Task: estimate the RPBE//r²SCAN+rVV10 result for the reaction Br* + H* → HBr (ligand's removal by adsorbed hydrogen; following HBr → Br* + H*) on uncovered Ru(0001) surface (1.01 nm² surface cell) (remark: not checked against measurements).
Answer: activation barrier 2.05 eV, reverse barrier (from an intermediate) 0.13 eV and overall barrier (largest rise from any state to a later one, desorption included) 2.05 eV

Task: estimate the DFT-HSE06 result for monoclinic (P21/c) HfO2 with Si on 12.5% of the cation sites, with the dopants filling adjacent cation planes in turn, normal to the polar phase's b axis (stress-free, Hf28Si4O64 cell) (remark: the monoclinic phase is strongly distorted).
Answer: mean static permittivity (at fixed strain) 17.3, lowest principal static permittivity (at fixed strain) 14.7, middle principal static permittivity (at fixed strain) 17.3 and highest principal static permittivity (at fixed strain) 19.8

Task: estimate the PBEsol ΔSCF on r²SCAN+rVV10 geometries result for a surface Al atom (bonded to 3 O, and to N of the adsorbate; 0.2 Å above the adsorbate-free surface's top heavy atom) beside intact adsorbed N2 on bare (0001) surface of α-Al<sub>2</sub>O<sub>3</sub> (coverage = 0.73/nm2).
Answer: core-level Al 2p3/2 binding-energy shift (relative to the substrate's own line) 0.39 eV

Q: What does r²SCAN + Boltzmann transport with a constant relaxation time give for CaTl<sub>3</sub> (space group Pm-3m, cubic) (structure optimized with r2SCAN) (remark: this method missed its lab check on Hall coefficients for a constant mean free path)?
A: The ordinary weak-field Hall coefficient at 295 K (negative if electron-like) is -1.18 ×10⁻¹⁰ m³/C.